First-principles data

ωB97M-V//ωB97X-D3(BJ) predicts that gas-phase fragmentation of the HfBr2⁻ anion to HfBr⁻ and atomic bromine (remark: not checked against measurements) has a dissociation energy at 0 K of 5.33 eV.

RPBE//rev-vdW-DF2 gives the surface reaction (CH3)2NNH2_ads → CH3N(CH2)NH2_ads + H_ads on single-crystal Cu(111) (remark: the reactant is unbound in this method, so this means little) an activation barrier from the adsorbed reactant of 1.17 eV.

B2GP-PLYP-D3(BJ)//ωB97X-D3(BJ) gives gas-phase Mn(CO)4 fragmentation yielding Mn(CO)3 and CO (remark: not checked against measurements; a ground state's spin is unsure; spin-contaminated) a bond dissociation energy at 0 K of 2.17 eV.

harmonic transition-state theory on rev-vdW-DF2 predicts that the reaction SiHN(CH3)2* → N(CH3)2* + SiH* on Si-terminated C49-TiSi2(021) (axes a < c < b) (remark: this method missed its lab check on barriers) has a log10 of the forward rate constant in s⁻¹ (200 °C) of 11.5, a log10 of the forward rate constant in s⁻¹ (300 °C) of 11.9, a log10 of the forward rate constant in s⁻¹ (400 °C) of 12.1 and a log10 of the backward rate constant in s⁻¹ (300 °C, per site at unit coverages) of 7.9.